Computed values

Crystal, Case, Functional, Remark, ε_vert(0→-1) − E_VBM(Al₀.₂₅Ga₀.₇₅N) [eV], Lattice relaxation energy following the vertical 0 → -1 transition [eV], ε_vert(-1→0) − E_VBM(Al₀.₂₅Ga₀.₇₅N) [eV], Lattice relaxation energy following the vertical -1 → 0 transition [eV], Mass-weighted structural difference between the equilibrium geometries in charge states 0 and -1 [amu^½ Å]
Al₂O₃/Al₀.₂₅Ga₀.₇₅N(0001) with N_O near the interface, "Al₂O₃/Al₀.₂₅Ga₀.₇₅N interface #2 (N-polar, (0001̄)), 2.9 Å on the amorphous Al₂O₃ side, bonded to 3 Al", HSE06, one site in one model; this method missed its lab check, 3.11, 1.21, 0.72, 1.17, 1.7